Simulation summary

| Crystal | Symmetry | Case | Method | Magnetic moment [μB/atom] |
|---|---|---|---|---|
| Fe3TlS3 | P63/m | - | PW91 | 0.9 |
| EuOs2B2 | Fddd | - | PBE+U | 1.3 |
| Ca3VRhO6 | R-3c | - | PBE+U | 0.0 |
| CuSO4 | F-43m | - | revPBE | 0.2 |
| PdCrO2 | C2/m | - | GGA-PBEsol | 0.0 |
| Mn2Fe2Co10NiPd | I4/mmm | biaxially strained by +1% in the (001) plane | GGA-PBEsol | 1.3 |
| CoNiF4 | Cmmm | - | GGA-PBEsol | 0.2 |
| LiLaRu2O6 | Imm2 | - | r2SCAN meta-GGA | 0.4 |